DFT results

| crystal | system | functional | remark | infrared intensity per cell for polarization perpendicular to the surface [km/mol] |
|---|---|---|---|---|
| amorphous InGaZnO4 with 6.9 OH per nm² | band of the Al-O stretch of O bonded to Al, In and Zn (mixed with the skeletal bend at Al bonded to Cl and three O; Zn-O stretch of O bonded to Al, In and Zn; the lower in wavenumber of 2 such; one mode per cell) at the reacting site after the step O-H* + O-AlCl2* → (O)2AlCl* + HCl (earlier: AlCl3 monomer binds at O-H and loses Cl as HCl), 1.2 nm² cell | r2SCAN+rVV10 | not checked against measurements; one small patch, and a learned potential made the glass; other bonds also changed, which the equation doesn't show; the product may have lower forms | 21 |